Compound & Case & Functional & Remark & Result \\
\hline
α-cristobalite SiO$_{2}$(101) with 4.9 single Si-OH groups per nm² & reaction O-AlMe(OiPr)* + O → O-AlMe(OCMe2)* + OH (hydrogen abstraction by a radical; following O-H* + AlMe2(OiPr) → O-AlMe(OiPr)* + CH4; the grafted Al is bonded to one O and one OH of the surface), 1.63 nm² slab cell & r2SCAN+rVV10 & not checked against measurements & reaction energy (from the separated reactants to the separated products) -0.56 eV \\
the reaction SiBr2Cl* → SiBr2* + Cl* on Si-terminated NbSi2(10-12) & - & rev-vdW-DF2 & not checked against measurements & reaction energy (each species adsorbed separately) -0.32 eV \\
amorphous GeO2 & reaction Ge-O + H2 → Ge-H + H-O of one molecule with one Ge-O bond, at one 1.77 Å bond picked for a low transition state and for a low product, with the attacked Ge bonded to 4 O, and the leaving O to 2 Ge at an angle of 114° to the bond & r2SCAN+rVV10 & this method missed its lab check on reaction energies; a learned potential made the glass; reducing the cations instead may be far more favourable & reaction energy (from the free gas and the empty glass, negative if favourable) -0.76 eV \\
loss of one F atom from adsorbed BF$_{2}$ to the W(110) surface, leaving BF* and F* & - & r2SCAN+rVV10//rev-vdW-DF2 & not checked against measurements & reaction energy (each species adsorbed separately) -0.65 eV \\
splitting of chemisorbed Ru(OH) into a ruthenium adatom and adsorbed OH on Ru(10$\bar{1}$5) & - & RPBE//rev-vdW-DF2 & this method puts whole depositions too far uphill & reaction energy (each species adsorbed separately) -0.19 eV \\
loss of one H atom from adsorbed CH$_{2}$CHCC to the Mo(110) surface, leaving CHCHCC* and H* & - & r2SCAN+rVV10//rev-vdW-DF2 & not checked against measurements & reaction energy (each species adsorbed separately) -0.38 eV \\
SiBr$_{2}$Cl$_{2}$* dissociation into SiBrCl$_{2}$* and Br* on the Si-terminated C49-TiSi$_{2}$(021) surface (a < c < b) & - & rev-vdW-DF2 & not checked against measurements & reaction energy (each species adsorbed separately) -1.36 eV \\
reaction Ti(CH3CH(CH3)O)* → Ti(CH3C(CH3)O)* + H* on N/Ti-terminated TiN(100) & - & rev-vdW-DF2 & this method puts whole depositions too far uphill & reaction energy (each species adsorbed separately) 0.93 eV \\
the reaction SiHCl3* → SiCl3* + H* on Si-terminated CoSi2(111) & - & optB88-vdW//rev-vdW-DF2 & not checked against measurements & reaction energy (each species adsorbed separately) -0.86 eV \\
dissociation step *CCHCHCHCC → *CCHCHCHC + *C on the (211) facet of Rh & - & rev-vdW-DF2 & not checked against measurements & reaction energy (each species adsorbed separately) -0.65 eV \\
elementary step cyclo[C(CHCH$_{3}$)CHCHCHCH]_ads → cyclo[C(CHCH$_{2}$)CHCHCHCH]_ads + H_ads at the Al-terminated RuAl(100) surface & - & rev-vdW-DF2 & not checked against measurements & reaction energy (each species adsorbed separately) 0.49 eV \\
CO* → C* + O* on Al/Rh-terminated RhAl(110) & - & r2SCAN+rVV10//rev-vdW-DF2 & not checked against measurements & reaction energy (each species adsorbed separately) 1.41 eV \\
the reaction Al(Me-amd)Cl2* → AlCl2* + Me-amd* on Al-terminated θ-CuAl2(001) & Me-amd: N,N'-dimethylacetamidinate & RPBE//rev-vdW-DF2 & this method puts whole depositions too far uphill & reaction energy (each species adsorbed separately) -0.45 eV \\
H-terminated Ge(110) & reaction H* + H* → H2(g) (recombinative desorption) at two top atoms that surface each other across a trough (Ge-H and Sn-H), 1.36 nm² slab cell & rev-vdW-DF2//r2SCAN+rVV10 & not checked against measurements & reaction energy (to the separated products) 0.85 eV; reaction energy (to the adsorbed products, before desorption) 0.81 eV; desorption energy of the gaseous product 0.04 eV \\
amorphous Al2O3 with 7.2 OH per nm² & reaction [C4H12NSi]* + Mo(PhEt)2 → [C4H12NSi]Mo(PhEt)* + PhEt (Mo(PhEt)2 = bis(ethylbenzene)molybdenum) at a full inhibitor layer of bis(dimethylamino)dimethylsilane (bound by SiMe2(NMe2)2 + H* → SiC4H12N* + C2H7N; 1.8 per nm²), 1.11 nm² cell & optB88-vdW//r2SCAN+rVV10 & not checked against measurements; one patch of a glass that a learned potential made; the slab has a lower form & reaction energy (from the separated reactants to the separated products) 1.83 eV \\
hydroxylated monoclinic ZrO$_{2}$($\bar{1}$11) with 4.5 bridging OH nm⁻² & reaction O-H* + Ru(chd)(CO)3 → O-Ru(CO)3(chd·H)* (Ru(chd)(CO)3 = tricarbonyl(1,3-cyclohexadiene)ruthenium), lateral cell area: 1.33 nm² & r2SCAN+rVV10 & not checked against measurements & reaction energy (from the separated reactants to the adsorbed products) -0.38 eV \\
otherwise H-covered Si(001)-2×1 at ε∥ = −3.0% & reaction Cl* + H* → HCl(g) (recombinative desorption) at the two atoms of one dimer (Si-Cl and Si-H), 2.22 nm² slab cell & rev-vdW-DF2//r2SCAN+rVV10 & not checked against measurements & reaction energy (to the separated products) 2.79 eV; reaction energy (to the adsorbed products, before desorption) 2.50 eV; desorption energy of the gaseous product 0.29 eV \\
amorphous Si$_{3}$N$_{4}$ with 4.3×10¹⁴ cm⁻² NH$_{2}$ and 4.3×10¹⁴ cm⁻² NH & reaction Ru(tmm)(CO)3 → Ru(tmm)(CO)2* + CO (Ru(tmm)(CO)3 = tricarbonyl(trimethylenemethane)ruthenium) at a full inhibitor layer of acetic acid (bound by AcOH + NH2* → C2H3O2* + NH3; 4.3 per nm²), lateral cell area: 1.16 nm² & rev-vdW-DF2//r2SCAN+rVV10 & not checked against measurements; its edge-sharing tetrahedra may be unusually reactive; one patch of a glass that a learned potential made; the slab has a lower form & reaction energy (from the separated reactants to the separated products) 1.58 eV \\
reaction Ta(CH3NCH2)* → Ta* + CH3NCH2* on N-terminated ε-TaN(10-11) & - & optB88-vdW//rev-vdW-DF2 & this method puts whole depositions too far uphill & reaction energy (each species adsorbed separately) 0.29 eV \\
decomposition of adsorbed CCCHCHCC to adsorbed CCHCHCC and adsorbed atomic carbon on Al/Ni-terminated NiAl(110) & - & rev-vdW-DF2 & not checked against measurements & reaction energy (each species adsorbed separately) 0.53 eV \\
F-terminated wurtzite ZnO(10$\bar{1}$0) with 11.9 F/nm² & ligand transfer F* + AlCl3 → Cl* + AlFCl2, which hands Cl to a top Zn atom (originally bonded to 4 F and 1 O), lateral cell area of 1.34 nm² & rev-vdW-DF2//r2SCAN+rVV10 & not checked against measurements; other bonds change too; the surface is metastable, as it has a lower form & reaction energy (from the separated reactants to the separated products) -0.77 eV; reaction energy (from the separated reactants to the adsorbed products, before desorption) -3.16 eV; desorption energy of the gaseous product 2.39 eV \\
splitting of adsorbed SiClF$_{2}$ into adsorbed SiClF and one fluorine adatom on the silicon-terminated (10$\bar{1}$1) plane of hexagonal MoSi$_{2}$ & - & rev-vdW-DF2 & not checked against measurements & reaction energy (each species adsorbed separately) -0.14 eV \\
the reaction cyclo[CCHCHCHCH]* → cyclo[CCCHCHCH]* + H* on Si-terminated Mo3Si(110) & - & RPBE//rev-vdW-DF2 & not checked against measurements & reaction energy (each species adsorbed separately) 0.44 eV \\
OSiO(ads) → SiO(ads) + O(ads) on Ni-terminated δ-Ni$_{2}$Si(100) (axes b < a < c) & - & RPBE//rev-vdW-DF2 & not checked against measurements & reaction energy (each species adsorbed separately) 0.45 eV \\